First-principles data

Q: What does r2SCAN+D3(BJ) give for SnTeS4 in P2/m, monoclinic?
A: The V/N is 23.8 Å³/atom.